{"compound": "La6Co2N", "space_group": "C2/m", "system": "(110) surface, 11.2 Å film", "method": "r2SCAN", "theoretical band gap [eV]": 0.00}
{"compound": "InPt2Y", "system": "(010)-oriented slab, thickness ≈ 9 Å, indices referred to the ordered cell, Al substituted for the outermost In", "method": "HSE06", "theoretical band gap [eV]": 0.00}
{"compound": "NiCo4Ru(1 1 0)", "space_group": "Amm2", "system": "t_film = 5.3 Å", "method": "HSE06", "theoretical band gap [eV]": 0.00}
{"compound": "MoW2Ta2S10", "space_group": "Cm", "system": "two-dimensional crystal, layer count 1", "method": "HISS", "theoretical band gap [eV]": 0.67}
{"compound": "In3Pt2Y2(0 0 1)", "space_group": "C2/m", "system": "t_film = 20.3 Å", "method": "HSE06", "theoretical band gap [eV]": 0.00}
{"compound": "GaMg3", "space_group": "Cmcm", "method": "HSE06", "theoretical band gap [eV]": 0.00}
{"compound": "MnTi2S6", "space_group": "C2/m", "method": "HSE06", "theoretical band gap [eV]": 0.41}
{"compound": "InCuMg4(0 0 1)", "space_group": "C2/c", "system": "t_film = 9.9 Å", "method": "GAM", "theoretical band gap [eV]": 0.00}
{"compound": "RuCo2Ag", "space_group": "P3m1", "system": "(11-20) surface, 3.9 Å film", "method": "HSE06", "theoretical band gap [eV]": 0.00}
{"compound": "BaMnWO6", "space_group": "P312", "system": "(11-20) surface, 10.2 Å film", "method": "LDA+U", "theoretical band gap [eV]": 1.16}
{"compound": "WBaN3", "space_group": "C2/m", "method": "HSE06", "theoretical band gap [eV]": 2.12}
{"compound": "GaIrBaO6", "space_group": "P312", "method": "TM", "theoretical band gap [eV]": 0.00}
{"compound": "HfSeHBr", "space_group": "R3m", "system": "sheet, 3 layers", "method": "HISS+SOC", "theoretical band gap [eV]": 0.42}
{"compound": "Sn2InNi2", "system": "(100)-oriented slab, t_film ≈ 9 Å, surface ∥ parent {100}_tet, Si replacing the outermost Sn", "method": "r2SCAN", "theoretical band gap [eV]": 0.00}
{"compound": "Sc2Ti2CBi2", "system": "(001)-oriented slab, thickness ≈ 15 Å, indices referred to the ordered cell, La substituted for the outermost Sc", "method": "PBEsol", "theoretical band gap [eV]": 0.00}
{"compound": "SrNaAs(1 1 0)", "space_group": "F-43m", "system": "t_film = 7.6 Å", "method": "PBEsol", "theoretical band gap [eV]": 0.70}
{"compound": "Bi2S2Te", "space_group": "R3m", "system": "two-dimensional crystal, 2-layer-thick film", "method": "rev-vdW-DF2", "theoretical band gap [eV]": 0.38}
{"compound": "Ag3SiTe4(1 0 0)", "space_group": "I-42m", "system": "t_film = 9.2 Å", "method": "HSE06", "theoretical band gap [eV]": 0.00}
{"compound": "InGa2B2N5", "space_group": "P1", "method": "LDA", "theoretical band gap [eV]": 2.12}
{"compound": "InGa3PAs3", "space_group": "R3m", "system": "(11-20) surface, 4.0 Å film", "method": "PBEsol", "theoretical band gap [eV]": 1.59}
{"compound": "ZnCuPt2Sc4(11-20)", "space_group": "R-3m", "system": "t_film = 4.6 Å", "method": "r2SCAN", "theoretical band gap [eV]": 0.00}
{"compound": "FeRu3Sc4(1 0 0)", "space_group": "I4/mmm", "system": "t_film = 11.2 Å", "method": "r²SCAN+rVV10", "theoretical band gap [eV]": 0.00}
{"compound": "AgMgBa(1 0 0)", "space_group": "P4/nmm", "system": "t_film = 4.7 Å", "method": "HSE06", "theoretical band gap [eV]": 0.00}
{"compound": "Ni2PtSi4", "space_group": "R-3m", "method": "HSE03", "theoretical band gap [eV]": 0.00}